Calculated properties

Calculations on tetragonal HfTaIn4 (space group P4/mmm) ((001) plane strained biaxially by +2%) with PBEsol yield a lowest optical phonon at the zone centre (negative if imaginary) of 62.05 cm⁻¹.